Calculated properties

DFT-PBEsol run on Li4AlTaO6(010) surface in Amm2, 15.5 Å thin film finished: surface energy = 0.52 J/m2
DFT-PBEsol run on MnP-type NiSi(010) surface, 10.2 Å thin film (remark: doubtful: it includes the strain energy of another functional's geometry) finished: surface energy = 2.11 J/m2
MACE-MPA-0 (machine-learned potential) run on MnZnSe2(10-10) surface in P-3m1, 6.5 Å thin film finished: surface energy = 0.26 J/m2
PW91 run on Mo3Al(010) surface in Immm, 4.4 Å thin film finished: surface energy = 2.42 J/m2
PET-OMat-S (machine-learned potential) run on α-Zr(0001) surface, 12.9 Å thin film finished: surface energy = 1.82 J/m2; vs experiment: Zr (α (hcp), P63/mmc): mean surface energy 1.9 J/m²
DFT-PBE run on Co(111) surface in Fm-3m, 12.2 Å thin film finished: surface energy = 2.07 J/m2; vs experiment: Co (Fm-3m): mean surface energy 2.282 J/m² (high temperature, near melting point)
LDA (VWN) run on La3Ga(111) surface in Pm-3m, 11.4 Å thin film (remark: doubtful: it includes the strain energy of another functional's geometry) finished: surface energy = 0.89 J/m2
rigid-ion Morse (force field) run on monoclinic ZrO2(010) surface, 5.2 Å thin film (remark: doubtful: the cell's symmetry or starting geometry may have kept it from a lower structure) finished: surface energy = 3.77 J/m2; vs experiment: ZrO2 (monoclinic, P21/c): mean surface energy 3.4 J/m² (surface enthalpy, anhydrous surface, averaged over facets, calorimetry on nanoparticles)
PBE+D2 run on CaPd2Si2 in I4/mmm, (100) surface, 8.3 Å film (remark: doubtful: it includes the strain energy of another functional's geometry) finished: surface energy = 1.62 J/m2
DFT-PBEsol run on WC in Cmcm, (001) surface, 7.4 Å film finished: surface energy = 3.72 J/m2; vs experiment: WC (P-6m2): mean surface energy 2.8 J/m²
PET-MAD-S 1.6 (machine-learned potential) run on Li4NF(001) surface in I41/a, 4.9 Å thin film finished: surface energy = 0.73 J/m2
DFT-r2SCAN run on HfMoN2(11-20) surface in P-6m2, 5.5 Å thin film (remark: doubtful: it includes the strain energy of another functional's geometry) finished: surface energy = 1.16 J/m2
MS2 run on rock-salt SnTe(110) surface, 11.3 Å thin film finished: surface energy = 0.40 J/m2
DFT-r2SCAN run on Ni2GeSi(100) surface in P21, 4.6 Å thin film finished: surface energy = 0.72 J/m2
PET-MAD-S 1.6 (machine-learned potential) run on YIn2N3 in P-3m1, (10-10) surface, 11.8 Å film finished: surface energy = 2.55 J/m2
EAM (force field) run on Al2Ni in P-3m1, (11-20) surface, 7.0 Å film finished: surface energy = 1.43 J/m2
MACE-MPA-0 (machine-learned potential) run on rock-salt YAs(001) surface, 8.7 Å thin film finished: surface energy = 0.75 J/m2
DFT-PBEsol run on HfZrO4 in Cmmm, (010) surface, 13.8 Å film finished: surface energy = 1.06 J/m2
CHGNet 0.3.0 (machine-learned potential) run on Sn3C2Ge(11-20) surface in P3m1, 5.7 Å thin film finished: surface energy = 0.39 J/m2
DFT-r2SCAN run on HfSnO4(100) surface in Cmmm, 10.2 Å thin film finished: surface energy = 1.28 J/m2
DFT (LDA) run on TaMn2Al(110) surface in Fm-3m, 6.3 Å thin film (remark: doubtful: it includes the strain energy of another functional's geometry) finished: surface energy = 2.95 J/m2
PET-MAD-S 1.6 (machine-learned potential) run on NaNO2 in Imm2, (110) surface, 14.8 Å film finished: surface energy = 0.17 J/m2
vdW-DF-C09 run on ZrTiO4(001) surface in P2/c, 7.7 Å thin film (remark: doubtful: it includes the strain energy of another functional's geometry) finished: surface energy = 1.35 J/m2
DFT-PBEsol run on CoNiSi(110) surface in F-43m, 5.7 Å thin film (remark: doubtful: it includes the strain energy of another functional's geometry) finished: surface energy = 2.18 J/m2